Calculated properties

Y3CuAl3Sn2 in P-62m | MACE-MPA-0 (machine-learned potential) | ΔH$_f$ -0.6 eV atom⁻¹
PtSe$_2$I$_6$ in P-1, No. 2 | vdW-DF3-opt2 | ΔH$_f$ -0.3 eV atom⁻¹
BaPdGa in P-6m2, No. 187 | SevenNet-l3i5 (machine-learned potential) | ΔH$_f$ -0.6 eV atom⁻¹
Mg$_2$Cd$_4$Se$_3$STe$_2$ in P1, No. 1 | PBEsol | ΔH$_f$ -0.7 eV atom⁻¹
CaCu$_2$P$_2$ in P-3m1, No. 164 | PBEsol | ΔH$_f$ -0.5 eV atom⁻¹
ScZrIn in I4mm, No. 107 | HSE06 | ΔH$_f$ -0.4 eV atom⁻¹
W$_3$MoS$_8$ in Pmm2, No. 25 | r2SCAN+D3(BJ) | ΔH$_f$ -1.0 eV atom⁻¹
Y$_2$LuInO in P4/mmm, No. 123 | LDA | ΔH$_f$ -1.7 eV atom⁻¹
NaBaAgSnTe$_4$ in I-4, No. 82 | rev-vdW-DF2 | ΔH$_f$ -0.7 eV atom⁻¹
SrYAl4 in F-43m | r2SCAN+D3(BJ) | ΔH$_f$ -0.4 eV atom⁻¹
TiAl3-type TaNi$_3$ | r2SCAN+rVV10 | ΔH$_f$ -0.3 eV atom⁻¹
Ti6BSi2 in P-62m | r2SCAN | ΔH$_f$ -0.7 eV atom⁻¹
La$_2$Cu$_2$I in P-6m2, No. 187 | PBEsol | ΔH$_f$ -0.7 eV atom⁻¹
Y$_2$AgF$_8$ in C2/m, No. 12 | HSE06 | ΔH$_f$ -3.4 eV atom⁻¹
TiNbC$_2$ in P-6m2, No. 187 | HSE06 | ΔH$_f$ -0.7 eV atom⁻¹
SnGePb6 in P3m1 | LDA | ΔH$_f$ 0.2 eV atom⁻¹
CdTi$_2$O$_5$ in Cmcm, No. 63 | PBEsol | ΔH$_f$ -2.5 eV atom⁻¹
Pt$_7$Cu in Fm-3m, No. 225 | r2SCAN | ΔH$_f$ -0.1 eV atom⁻¹
ZrFeIrIn in F-43m, No. 216 | PET-OMat-S (machine-learned potential) | ΔH$_f$ -0.4 eV atom⁻¹
CoGe$_2$ in I4/mcm, No. 140 | r2SCAN | ΔH$_f$ 0.1 eV atom⁻¹
RhAg$_2$ in I4/mmm, No. 139 | HSE06 | ΔH$_f$ 0.2 eV atom⁻¹
RbKAlF$_5$ in Pmmm, No. 47 | r2SCAN+D3(BJ) | ΔH$_f$ -3.5 eV atom⁻¹
Ga$_2$CS in I-42d, No. 122 | PBEsol | ΔH$_f$ -0.2 eV atom⁻¹
CsGaSe$_2$ in C2/c, No. 15 | PBEsol | ΔH$_f$ -1.0 eV atom⁻¹
CaMgBiH in P4/nmm, No. 129 | PBEsol | ΔH$_f$ -0.6 eV atom⁻¹
NbIrZn in P-6m2 | revTPSS | ΔH$_f$ -0.3 eV atom⁻¹
Cd2HgS2Te in P3m1 | PET-OMAD-S (machine-learned potential) | ΔH$_f$ -0.4 eV atom⁻¹
LiMoOsAl in F-43m | mBEEF | ΔH$_f$ -0.4 eV atom⁻¹
Fe$_8$CoNi$_3$ in C2/m, No. 12 | PBEsol | ΔH$_f$ 0.1 eV atom⁻¹
Sc$_2$BiO$_2$ in I4/mmm, No. 139 | SevenNet-0 (machine-learned potential) | ΔH$_f$ -2.5 eV atom⁻¹
CaMg6Y in P-6m2 | r2SCAN | ΔH$_f$ -0.1 eV atom⁻¹
CoGe4 in Ccce | PBEsol | ΔH$_f$ -0.1 eV atom⁻¹